Calculated properties

one Mn adatom on a bare (010)-oriented NiSi surface (Pnma cell with its shortest axis along b) by r2SCAN+rVV10 (remark: the thin slab distorts; the surface is metastable, as it has a lower form) → d(ad–Si), shortest, most stable site 2.42 Å, adatom height at the lowest-energy site, relative to the outermost atom of the clean surface 0.89 Å, Bader charge at the lowest-energy site 0.66 e, magnitude of the Hirshfeld atomic spin population N↑ − N↓ of the adatom at the minimum-energy site 4.10 Bohr magnetons
a single Re adatom on Si(111), with one Cl on each top Si atom by r2SCAN+rVV10 → d(ad–Si), shortest, most stable site 2.40 Å, adatom height at the lowest-energy site, relative to the outermost atom of the clean surface -1.43 Å, Bader charge at the lowest-energy site -0.07 e, magnitude of the Hirshfeld atomic spin population N↑ − N↓ of the adatom at the minimum-energy site 0.20 Bohr magnetons
single Ti adatom on bare C54-TiSi2(001) by r2SCAN+rVV10 (remark: probably depends on the cell's size; the thin slab distorts; the surface is metastable, as it has a lower form) → shortest distance to an Si atom at the transition state of the lowest-barrier hop 2.39 Å, vertical distance above the clean surface's outermost atom at the saddle of the minimum-barrier hop 1.88 Å, net Bader charge at the saddle point of the lowest-energy hopping path 0.69 e, magnitude of the adatom's Hirshfeld magnetic moment (spin only) at the easiest hop's transition state 1.45 Bohr magnetons